First-principles data

When Fe₅Pt in Cmmm is calculated with DFT-r2SCAN (remark: metallic, and in good metals electrons carry most of the heat), the Wiedemann–Franz estimate of the electron thermal conductivity in PBEsol at 300 K is 180 W/m·K, the bulk/shear modulus ratio is 2.74, the compressional wave velocity is 5.22 km/s, the vt is 2.59 km/s, the Debye-averaged speed of sound is 2.90 km/s, the θ_Debye is 372 K and the minimum lattice contribution to the thermal conductivity is 1.1 W/m·K.